{"formula": "a free-standing (001) film of 6 cation layers cut from polar orthorhombic (Pca21) ZrO2", "case": "polar axis c, 1×2 cell, with 2 × (OH⁻ added on the positive face and H⁺ added on the negative face), doped with 1 Y for Zr and 1 interstitial H per 53 Å² cell, dopants in the middle layers", "xc": "r2SCAN+rVV10", "remark": "not checked against measurements", "ECN_av(Y)": 7.7, "average Y bond length [Å]": 2.326, "mean Y Bader charge [e]": 2.26, "nearest Y–H separation [Å]": 3.12, "bond-vector change averaged over bonds far from the dopants [Å]": 0.12}
{"formula": "free-standing (100) slab of polar orthorhombic (Pca21) Hf₀.₅Zr₀.₅O₂ with 6 cation layers", "case": "polar axis c, Hf and Zr in alternate planes, 1×2 cell, bare, doped with 1 Y for Hf and 1 interstitial H per 51 Å² cell, dopants in the second cation layer at the face with the lower vacuum level before doping", "xc": "r2SCAN+rVV10", "remark": "not checked against measurements; includes a move of the H to the surface", "ECN_av(Y)": 7.0, "average Y bond length [Å]": 2.274, "mean Y Bader charge [e]": 2.24, "nearest Y–H separation [Å]": 6.17, "bond-vector change averaged over bonds far from the dopants [Å]": 0.01}